DFT results

the gas-phase reaction [InCl2(SH)]2 → 2 InCl2(SH) was studied in a collision-limit estimate on ωB97M(2)//PBE0-D3(BJ) (remark: not checked against measurements), where its log10 of an upper bound on the high-pressure rate constant in s⁻¹ (200 °C) equals 4.3, its log10 of an upper bound on the high-pressure rate constant in s⁻¹ (300 °C) equals 7.1 and its log10 of an upper bound on the high-pressure rate constant in s⁻¹ (400 °C) equals 9.0.

the gas-phase reaction Zr(NMe2)3(OH) → Zr(NMe2)3 + OH was studied in a collision-limit estimate on ωB97M(2)//PBE0-D3(BJ) (remark: not checked against measurements), where its log10 of an upper bound on the high-pressure rate constant in s⁻¹ (200 °C) equals -42.3, its log10 of an upper bound on the high-pressure rate constant in s⁻¹ (300 °C) equals -32.1 and its log10 of an upper bound on the high-pressure rate constant in s⁻¹ (400 °C) equals -24.9.